Calculated properties

Calculations on tetragonal PrNdSb in I4/mmm, #139 with rev-vdW-DF2 (remark: 4f moments left out) yield a magnetization M of 0.0 μ_B/atom.
Calculations on orthorhombic GdV2O4 in Pnma, #62 with r2SCAN yield a magnetization M of 0.0 μ_B/atom.
Calculations on monoclinic GeSiSe3 in C2/m, #12 with r2SCAN+D4 yield a magnetization M of 0.0 μ_B/atom.
With r2SCAN, we obtain for tetragonal strontium hafnate a magnetization M of 0.0 μ_B/atom.
With r2SCAN+U+rVV10, we obtain for tetragonal VWO5 in P4/n, #85 a magnetization M of 0.0 μ_B/atom.
Calculations on RuO3 in P6322 with r2SCAN yield a magnetization M of 0.0 μ_B/atom.
Calculations on orthorhombic CaMnO3 (calcium manganite) in Pnma, #62 with r2SCAN+U yield a magnetization M of 0.0 μ_B/atom.
With rev-vdW-DF2, we obtain for NiAs-type AuSn a magnetization M of 0.0 μ_B/atom.
Calculations on monoclinic CuAuTe2Se2 in P2/c, #13 with r2SCAN+rVV10 yield a magnetization M of 0.0 μ_B/atom.
With r2SCAN, we obtain for trigonal Co3Al2Si in P-3m1, #164 a magnetization M of 0.2 μ_B/atom.
With r2SCAN+rVV10, we obtain for Y3Se2 in R-3m a magnetization M of 0.2 μ_B/atom.
With HSE06, we obtain for tetragonal Li2MgZrO4 in I-4m2, #119 a magnetization M of 0.0 μ_B/atom.
With r2SCAN+rVV10, we obtain for PbIn2Te4 in Cccm a magnetization M of 0.0 μ_B/atom.
Calculations on In3AsP2 in Imm2 with r2SCAN yield a magnetization M of 0.0 μ_B/atom.
Calculations on TbBS3 in Pna21 with r2SCAN (remark: 4f moments left out) yield a magnetization M of 0.0 μ_B/atom.
Calculations on cristobalite-type boron phosphate in I-4, #82 with r2SCAN+rVV10 yield a magnetization M of 0.0 μ_B/atom.